ordered Hf0.125Zr0.875N [I4/mmm]; DFT-PBE; DOS within ~0.4 eV of EF 0.324 states/eV per atom
Ag3CuNi2Sn2 [Pm], +1% isotropic strain within the (001) plane; DFT-PBEsol; DOS within ~0.4 eV of EF 0.426 states/eV per atom; energy relative to the unstrained structure 1.438 meV/atom; half-trace of the in-plane stress tensor (compression negative) 1.365 GPa
SnSi11 [C222], +1.5% biaxial strain in the (001) plane, other dimensions held; GFN1-xTB (tight binding); DOS within ~0.4 eV of EF 0.516 states/eV per atom; energy relative to the unstrained structure 6.533 meV/atom; half-trace of the in-plane stress tensor (compression negative) 3.845 GPa
LaSi2 [P4132]; LDA (VWN); DOS within ~0.4 eV of EF 0.728 states/eV per atom
RuNi3Si8 [Cmmm]; DFT-PBEsol; DOS within ~0.4 eV of EF 0.248 states/eV per atom
FeS [R-3m], at the lattice parameters of MnS; DFT-PBEsol; DOS within ~0.4 eV of EF 1.312 states/eV per atom; largest local spin magnetic moment μ_spin 3.159 Bohr magnetons; vs observed: unstrained FeS (hexagonal): ordered moment 4 μB (for Fe, neutron diffraction)
Ti3Nb3Al2C4 [P-3m1], +1.5% isotropic strain within the (10-10) plane; DFT-PBE; DOS within ~0.4 eV of EF 0.329 states/eV per atom; energy relative to the unstrained structure 6.403 meV/atom; half-trace of the in-plane stress tensor (compression negative) 5.527 GPa
Co2PtPd [Pmmm], spin-unpolarized; DFT (LDA); DOS within ~0.4 eV of EF 2.289 states/eV per atom